First-principles data

When a surface Pd atom (bonded to 9 Pd, and to N of the adsorbate; 0.1 Å above the adsorbate-free surface's top heavy atom; one of 2 alike) beside the adsorbed product of the step N2H4 → NHNH2* + H* (N2H4 dissociates at a bond to H) on adsorbate-free Pd(111) (adsorption density 0.95 nm⁻²) is calculated with r2SCAN+rVV10 (remark: the product may have lower forms), the shortest bond length Pd-Pd is 2.72 Å, the longest bond length Pd-Pd is 2.82 Å and the bond length Pd-N (to the adsorbate) is 2.12 Å.